Computed values

Formula	Symmetry	System	Functional	Remark	Result	lab value
TiAl5	C2/m	In substituting for Al (site 1 of 3), 1 in 30	BEEF-vdW	doubtful: it includes the strain energy of another functional's geometry	substitution energy 1.0 eV	-
La4PdZn	P4/mcc	-	PET-OMAD-S (machine-learned potential)	-	elastic constant C44 16.14 GPa; Poisson's ratio (Hill average) 0.382; longitudinal speed of sound in a polycrystal 2.776 km/s; transverse speed of sound in a polycrystal 1.212 km/s; elastic Debye temperature 133.0 K	-
NdRhSi3	I4mm	-	r2SCAN	-	density of states within about 0.4 eV of the Fermi level 0.557 states/eV per atom; spin polarisation near the Fermi level 47.02 %; largest spin moment on one atom 2.804 μB	-
La2Al2Ge (100) surface	Cmcm	4.1 Å thick layer	r2SCAN	doubtful: the cells may differ in a second way, such as a distortion that only some of them made, so their differences needn't come from the stated change	work function 3.1 eV	-
MgLaPd4In2	R-3m	-	PBEsol	-	bulk modulus 98 GPa	-
MoWCoNi2Si4	Cm	-	vdW-DF2	-	formation energy 0.1 eV per atom	-
ZrV2O7	Pa-3	point defect In_{Zr}, substitution level 1/4	HSE06	-	computed widest gap near the Fermi level 3.911 eV; computed gap between filled and empty levels 0.000 eV; net spin moment of the cell 1 μB; largest spin moment on one atom 0.074 μB	undoped ZrV2O7 (Pa-3): optical gap 2.05 eV (ceramic, 298 K, UV-vis absorption)
Sc2N (001) surface	I41/amd	9.5 Å thick layer	r2SCAN	-	work function 2.8 eV	-